Computed values

* V6CrGa (Pm-3): DFT (r2SCAN) ΔH_f -0.1 eV atom⁻¹